{"formula": "2C_Se (adjacent sites, opposite Se planes) in freestanding 1L 2H-WSe2", "xc": "r2SCAN+rVV10", "thermodynamically stable charge state with the Fermi level at mid-gap [e]": -1}
{"formula": "substitutional Pt on the Se site in freestanding InSe monolayer", "xc": "DFT-HSE06", "thermodynamically stable charge state with the Fermi level at mid-gap [e]": 0.00, "only stable charge state q [e]": 0.00}